DFT results

Na<sub>3</sub>MnCPO<sub>7</sub> [P2<sub>1</sub>/m, monoclinic], uniaxial [001] strain of -1% by DFT (PBEsol) -> largest spin moment on one atom 4.474 μB, energy relative to the unstrained cell 0.423 meV/atom, uniaxial stress, positive in tension -1.032 GPa
Ti4VCN4 [Immm] by MACE-MPA-0 (machine-learned potential) -> formation energy -1.52 eV per atom
ordered Li<sub>3</sub>Cd<sub>0.5</sub>Zn<sub>0.5</sub> [R-3m, rhombohedral], under biaxial strain of -1.2% in the (0001) plane by MACE-MPA-0 (machine-learned potential) -> volume 17.3 Å³ per atom
ordered In<sub>0.4</sub>Al<sub>0.6</sub>As [C2, monoclinic], under biaxial strain of -1.5% in the (001) plane by PBE0@PBE -> calculated band gap 2.44 eV
CrFeO<sub>3</sub> [R3c, rhombohedral] by DFT (PBE) -> volume 9.9 Å³ per atom
GaInO<sub>3</sub> [R32, rhombohedral] by DFT (PBEsol) (remark: without LO-TO splitting) -> highest zone-center phonon 622 cm⁻¹
Ba<sub>2</sub>Mn<sub>2</sub>Sb<sub>3</sub>Bi [Immm, orthorhombic], under biaxial strain of +3% in the (001) plane by DFT (PBE) -> largest spin moment on one atom 3.834 μB, energy relative to the unstrained cell 12.09 meV/atom, mean in-plane stress, positive in tension 2.008 GPa
Ga<sub>5</sub>AlP<sub>6</sub> [C222, orthorhombic], under biaxial strain of +1.2% in the (001) plane by GFN1-xTB (tight binding) -> energy relative to the unstrained cell 2.047 meV/atom, mean in-plane stress, positive in tension 1.216 GPa
IrCo3Si4 [Pm] by DFT (PBE) -> volume 12.3 Å³ per atom
zinc-blende CdTe [F-43m], on the lattice of HgTe by DFT (PBEsol) -> calculated band gap 0.72 eV; vs measured: unstrained CdTe (zincblende, F-43m): band gap = 1.56 eV (300 K)
MgGe<sub>2</sub>HfO<sub>5</sub> [P3m1, trigonal] by r²SCAN+rVV10 -> formation energy -2.08 eV per atom
GeSnO<sub>3</sub> [Amm2, orthorhombic], under an applied pressure of 5 GPa by PET-OMat-S (machine-learned potential) -> lowest optical phonon at the zone centre (negative if imaginary) -215.8 cm⁻¹